Computed values

DFT-LDA gives trigonal manganese(II) bromide (P-3m1, trigonal) (keeping the CoBr2 lattice) a largest spin moment on one atom of 4.242 μB. In the lab, unstrained MnBr2 (CdI2 type, P-3m1) shows an ordered moment of 5 μB (for Mn).

DFT (PBE) gives orthorhombic lead zirconate (Cmcm, orthorhombic) (uniaxial strain ε = +2.4% along [100]) a computed band gap of 2.23 eV.

r2SCAN meta-GGA predicts that a 2D sheet of In6TeSe3S2 (remark: doubtful) has an ionization potential of 6.32 eV.

r2SCAN meta-GGA gives hexagonal La2Sn (P63/mmc, hexagonal) a volume of 32.2 Å³ per atom.

WC gives tetragonal CsPbClBr2 (P4/mmm, tetragonal) (at p = 1 GPa) a volume of 37.8 Å³ per atom.

DFT (PBE) gives 1T-platinum diselenide (P-3m1, trigonal) a density of states within about 0.2 eV of the Fermi level of 0.250 states/eV per atom.

SCAN gives trigonal YGaN2 (P3m1, trigonal) (keeping the ScGaN2 lattice) a computed smallest direct gap of 2.176 eV.

PET-MAD-S 1.6 (machine-learned potential) gives monoclinic ordered Sc0.5In0.5N (C2/m, monoclinic) (uniaxial strain ε = +2.4% along [001]) a volume of 12.1 Å³ per atom.

vdW-DF-C09 predicts that wurtzite indium nitride (P63mc, hexagonal) has a lowest optical phonon at the zone centre (negative if imaginary) of 76.12 cm⁻¹.

r2SCAN meta-GGA predicts that trigonal Co2PtSi6 (P-3m1, trigonal) has a density of states within about 0.2 eV of the Fermi level of 0.229 states/eV per atom.

DFT (PBE) predicts that rhombohedral potassium yttrium tetrafluoride (R-3m, rhombohedral) (remark: without LO-TO splitting) has a top optical phonon of 436 cm⁻¹.

DFT (PBEsol) gives Pb3ZrTi2O9 (Pm) (+2.4% biaxial strain in the (001) plane) a longest distance from O to its first shell of neighbours of 2.235 Å and a strain normal to the (001) plane of -1.660 %.

DFT (PBEsol) gives hexagonal SrTiN2 (P-6m2, hexagonal) a density of states within about 0.2 eV of the Fermi level of 0.244 states/eV per atom and a mean Fermi velocity of 2.465 10⁵ m/s.

RPBE gives cubic TaIr2Ag (Fm-3m, cubic) an energy of formation of -0.16 eV per atom.

PET-OMat-S (machine-learned potential) gives orthorhombic perovskite barium titanate (uniaxial strain ε = +3% along [010]) a lowest optical phonon at the zone centre (negative if imaginary) of 127.3 cm⁻¹.

PET-OMat-S (machine-learned potential) predicts that cubic Ni3HgC (Pm-3m, cubic) has a volume of 11.6 Å³ per atom.